Simulation summary

Crystal, Symmetry, Case, Method, Result
WTiN2, P-3m1, "(10-10) surface, 7.3 Å film", DFT-PBEsol, average DOS within approximately ±0.2 eV of the Fermi level 0.522 states/eV per atom
Ag5Br2Cl3, "Immm, orthorhombic", -, DFT-PBE, effective mass of electrons 0.23 m_e